Computed values

## TiVSe3Te (space group Pm)
r²SCAN+D3(BJ) results
ρ: 5.700 g/cm³
average nearest-neighbor distance: 2.538 Å
lattice parameter a: 6.161 Å
b lattice parameter: 3.481 Å
cell parameter along the c axis: 6.294 Å
β (conventional cell): 90.46 deg

## intermetallic MnFe2Sn (space group P4/mmm)
PBEsol results
ρ: 9.265 g/cm³
average nearest-neighbor distance: 2.553 Å
lattice parameter a: 4.039 Å
cell parameter along the c axis: 6.270 Å
mean Sn-site bond distance (CN = 8): 2.556 Å

## calcium copper arsenide (CaCu6As2) (space group P4/mmm)
r2SCAN results
ρ: 6.898 g/cm³
average nearest-neighbor distance: 2.510 Å
lattice parameter a: 4.024 Å
cell parameter along the c axis: 8.491 Å
mean Ca-site bond distance (CN = 16): 3.313 Å

## cubic Ti3Sb, (001) in-plane biaxial strain of -1.6%
r2SCAN results
ρ: 6.374 g/cm³
average nearest-neighbor distance: 2.643 Å
d_min(Ti–first shell): 2.535 Å
largest Ti–ligand distance in the first coordination shell: 3.207 Å
(001) out-of-plane strain: 1.143 %

## Sn8TlAlZn6Ba4 (space group I-42m)
r2SCAN results
ρ: 6.622 g/cm³
average nearest-neighbor distance: 2.934 Å
lattice parameter a: 6.866 Å
cell parameter along the c axis: 22.58 Å
mean Al-site bond distance (CN = 4): 2.763 Å

## Ag4Cl2IBr (space group Aem2)
HSE06 results
ρ: 4.830 g/cm³
average nearest-neighbor distance: 2.667 Å
lattice parameter a: 8.845 Å
b lattice parameter: 8.871 Å
cell parameter along the c axis: 12.43 Å

## Cd7In3O2 (space group Cmmm)
r2SCAN results
ρ: 7.412 g/cm³
average nearest-neighbor distance: 2.531 Å
lattice parameter a: 5.032 Å
b lattice parameter: 29.66 Å
cell parameter along the c axis: 3.492 Å
first-shell ⟨d⟩ at the Cd site: 2.436 Å

## ScAgSeS (space group R3m)
HSE06 results
ρ: 5.265 g/cm³
average nearest-neighbor distance: 2.682 Å
lattice parameter a: 3.843 Å
cell parameter along the c axis: 19.52 Å
mean Sc-site bond distance (CN = 6): 2.658 Å

## MgSn3O4 (space group I4mm)
r²SCAN+D3(BJ) results
ρ: 5.485 g/cm³
average nearest-neighbor distance: 2.071 Å
lattice parameter a: 5.373 Å
cell parameter along the c axis: 9.321 Å
mean Mg-site bond distance (CN = 4): 1.993 Å

## intermetallic Nb2Ru3Co (space group R-3m)
r2SCAN results
ρ: 10.33 g/cm³
average nearest-neighbor distance: 2.605 Å
lattice parameter a: 5.049 Å
cell parameter along the c axis: 11.97 Å
mean Ru-site bond distance (CN = 6): 2.507 Å

## scandium gallium nitride (ScGaN2) (space group P-3m1)
r2SCAN results
ρ: 5.666 g/cm³
average nearest-neighbor distance: 2.179 Å
lattice parameter a: 3.101 Å
cell parameter along the c axis: 15.06 Å
mean Sc-site bond distance (CN = 6): 2.219 Å

## BiSn2TeSe3 (space group C2)
r2SCAN results
ρ: 6.250 g/cm³
average nearest-neighbor distance: 2.812 Å
lattice parameter a: 14.30 Å
b lattice parameter: 8.207 Å
cell parameter along the c axis: 10.20 Å
β (conventional cell): 133.9 deg

## S (space group P42/mnm)
r²SCAN+D3(BJ) results
remark: doubtful: the k-mesh, or the interpolation on it, may be too coarse
ρ: 2.314 g/cm³
average nearest-neighbor distance: 1.877 Å
lattice parameter a: 5.602 Å
cell parameter along the c axis: 2.933 Å
first-shell ⟨d⟩ at the S site: 1.877 Å
measured: S (rhombic α, Fddd): density = 2.07 g/cm³ (293 K)

## zirconium molybdenum phosphide (ZrMo6P4) (space group P-6m2)
r2SCAN results
ρ: 8.050 g/cm³
average nearest-neighbor distance: 2.495 Å
lattice parameter a: 7.588 Å
cell parameter along the c axis: 3.271 Å
first-shell ⟨d⟩ at the Mo site: 2.773 Å

## CaGe4O4 (space group I41/amd)
HSE06 results
ρ: 3.117 g/cm³

## intermetallic Ag8CuSn3 (space group P3m1), 1 GPa
r²SCAN+D3(BJ) results
ρ: 9.527 g/cm³
average nearest-neighbor distance: 2.833 Å
d_min(Cu–first shell): 2.621 Å
largest Cu–ligand distance in the first coordination shell: 2.627 Å
volume change: -1.385 %